Computed values

formula  case  theory  remark  BE(Ag 3d5/2) relative to the Fermi edge with single-line experimental calibration [eV]  ΔEB(Ag 3d5/2) relative to the substrate line [eV]  initial-state component of the Ag 3d5/2 binding energy shift with respect to the substrate line [eV]  Ag 3d5/2 final-state shift vs. the substrate line [eV]
pristine Ag(111)  surface Ag atom (bonded to 9 Ag, and to N of the adsorbate; level with the adsorbate-free surface's top heavy atom; one of 2 alike) beside the adsorbed product of the step N2H4 → NHNH2* + H* (N2H4 dissociates at a bond to H), coverage 0.87 per nm²  r²SCAN ΔSCF on r²SCAN+rVV10 geometries  the product may have lower forms  368.05  -0.26  -0.34  0.08